Simulation summary

Crystal, System, Functional, Remark, Result
bilayer of WSiGeN4 (N-Si-N-W-N-Ge-N from the bottom) in AbBcBbA AcCbCcA stacking, "sites lettered from the bottom, anions in capitals", r²SCAN+rVV10, not checked against measurements, "energy above the AbBcBbA BaAcAaB stacking 91.97 meV per unit cell; perpendicular distance between facing atomic planes of neighbouring layers 3.449 angstrom; out-of-plane potential difference (top minus bottom, in vacuum) -996.1 mV"
bilayer of WSiGeN4 (N-Si-N-W-N-Ge-N from the bottom) on WSi2N4 in AbBcBbA CbBaBbC stacking, "sites lettered from the bottom, anions in capitals, strained to a common lattice", rev-vdW-DF2, not checked against measurements, "energy above the AbBcBbA BaAcAaB stacking 43.59 meV per unit cell; perpendicular distance between facing atomic planes of neighbouring layers 3.129 angstrom; out-of-plane potential difference (top minus bottom, in vacuum) -545.7 mV; interlayer C-mode frequency (rigid-layer approximation) 7.3 cm⁻¹; interlayer breathing mode frequency in the rigid-layer approximation 24.6 cm⁻¹"